Simulation summary

Q: What does DFT (r2SCAN) give for a neutral Li interstitial in K3CrO8 (I-42m) (24-atom cell)?
A: The largest shift of a host atom is 0.704 Å.

Task: estimate the rVV10 result for a 2D sheet of Bi2Te3 (Pnma) (thickness of 2 layers).
Answer: hole mass (harmonic mean over directions) 0.647 m_e

Task: estimate the r2SCAN-L result for substitutional Ga on the Al site (site 1 of 2) in Cu3Al (P3m1) (x_Ga = 12.5%) (remark: doubtful: the k-mesh, or the interpolation on it, may be too coarse).
Answer: density of states within about 0.4 eV of the Fermi level 0.290 states/eV per atom

Task: estimate the DFT-PBEsol result for ordered Sn0.5Ge0.5Te(0 1 0) surface (Cm) (film 10.7 angstroms in thickness).
Answer: ionization energy 4.57 eV